HfScYMgO₆ in R3, no. 146 by r2SCAN+rVV10 → formation energy -3.67 eV atom⁻¹
In4GaP5 in Imm2 by r2SCAN → formation energy -0.39 eV atom⁻¹
Zn₂CdMgTe₄ in R3m, no. 160 by PBEsol → formation energy -0.48 eV atom⁻¹
Zn₂Mg₂S₃Te in P3m1, no. 156 by SCAN+rVV10 → formation energy -1.06 eV atom⁻¹
Al₉NbTi₂ in P-3m1, no. 164 by BEEF-vdW → formation energy -0.35 eV atom⁻¹
Ta₂AlScO₈ in Imm2, no. 44 by PBEsol → formation energy -3.08 eV atom⁻¹
TaRh2Al in Fm-3m by r2SCAN → formation energy -0.74 eV atom⁻¹
AlGaIn₂P₄ in I-4, no. 82 by SCAN (remark: doubtful: it includes the strain energy of another functional's geometry) → formation energy -0.46 eV atom⁻¹
Y4SeS5 in P-1 by PBEsol → formation energy -2.09 eV atom⁻¹
PtHf₃Se₈ in P-3m1, no. 164 by LDA (remark: doubtful: it includes the strain energy of another functional's geometry) → formation energy -1.08 eV atom⁻¹
Mg₂Ba₂As₂O in I4/mmm, no. 139 by MACE-MPA-0 (machine-learned potential) → formation energy -1.42 eV atom⁻¹
Cu₂YMg in P6₃/mmc, no. 194 by SG4 → formation energy -0.18 eV atom⁻¹